DFT results

With LAK on r2SCAN geometries, we obtain for an O atom (bonded to 1 In and 3 Zn; 2.20 Å from the defect) at interstitial H (charge +1; as a hydroxyl; nearest metals In at 2.5 Å, Zn at 2.5 Å, Zn at 2.6 Å, Zn at 2.8 Å and Zn at 2.8 Å) in a-InZnO (In:Zn = 1:5) (remark: such values missed their lab check; a learned potential made the glass; includes a lasting rearrangement of the glass) a ¹⁷O quadrupole coupling C_Q (eQV_zz/h) of -3.15 MHz.